We ran MACE-MPA-0 (machine-learned potential) on PtNi2Cu3 [Cm] (remark: without LO-TO splitting) and found that its highest Γ-point phonon frequency is 244 cm^-1.
We ran PET-OMat-S (machine-learned potential) on CaIn7Pd2 [I4/mmm] (remark: without LO-TO splitting) and found that its highest Γ-point phonon frequency is 187 cm^-1.
When WRu3 [I4/mmm] is calculated with MACE-MPA-0 (machine-learned potential) (remark: without LO-TO splitting), the highest Γ-point phonon frequency is 152 cm^-1.
We ran MACE-MPA-0 (machine-learned potential) on CuNiRu [Imm2] (remark: without LO-TO splitting) and found that its highest Γ-point phonon frequency is 219 cm^-1.
When Co5Cu2 [R-3m] is calculated with DFT-PBEsol (remark: without LO-TO splitting), the highest Γ-point phonon frequency is 309 cm^-1.
When Pb4S4SeSn [Cm] is calculated with PET-OMat-S (machine-learned potential) (remark: without LO-TO splitting), the highest Γ-point phonon frequency is 206 cm^-1.
We ran PET-OMAD-S+D3(BJ) (machine-learned potential) on HfPtSe8Sn2 [Cm] (remark: without LO-TO splitting) and found that its highest Γ-point phonon frequency is 244 cm^-1.
We ran DFT-PBEsol on Al2CS [I-42d] (remark: without LO-TO splitting) and found that its highest Γ-point phonon frequency is 760 cm^-1.